Calculated properties

With harmonic transition-state theory on optB88-vdW//rev-vdW-DF2, we obtain for the reaction MoO2Br2* → MoOBr2* + O* on Mo(110) precovered with 10.7 Si per nm² (1.12 nm² cell) (remark: the same calculation in rev-vdW-DF2 missed its lab check on clean surfaces' barriers; an adsorbed state may be short-lived; the barrier may be far too high, as the path may not begin at the reactant's lowest pose; only an estimate, as no saddle converged; may be too fast, as any rise to the separated fragments isn't counted) a log10 of the rate constant of the forward reaction in s⁻¹ at 200 °C of 3.6, a log10 of the rate constant of the forward reaction in s⁻¹ at 300 °C of 5.1 and a log10 of the rate constant of the forward reaction in s⁻¹ at 400 °C of 6.2. Calculations on Al-to-Ta transfer of CH3CH(CH2)CH3 on Al-terminated Al3Ta(110) (Al(CH3CH(CH2)CH3)3I* + TaI4* → Al(CH3CH(CH2)CH3)2I* + Ta(CH3CH(CH2)CH3)I4*) with harmonic transition-state theory on RPBE//rev-vdW-DF2 (remark: a lower path, on which other bonds change too, may exist; further bonds break past the saddle) yield a log10 of the forward rate constant in site⁻¹ s⁻¹ at 200 °C and unit coverages of -19.0, a log10 of the forward rate constant in site⁻¹ s⁻¹ at 300 °C and unit coverages of -13.6, a log10 of the forward rate constant in site⁻¹ s⁻¹ at 400 °C and unit coverages of -9.8 and a log10 of the site-normalized backward rate constant in s⁻¹ at unit coverages, 300 °C of -2.0.